La5Sn2C2 (space group Pbam, #55)
functional: r2SCAN meta-GGA
orbital-resolved DOS at EF for La 5d (eV⁻¹ per La atom): 0.36
orbital-resolved DOS at EF for La 4f (eV⁻¹ per La atom): 0.042
orbital-resolved DOS at EF for Sn 5s (eV⁻¹ per Sn atom): 0.002
orbital-resolved DOS at EF for Sn 5p (eV⁻¹ per Sn atom): 0.089
orbital-resolved DOS at EF for C 2p (eV⁻¹ per C atom): 0.084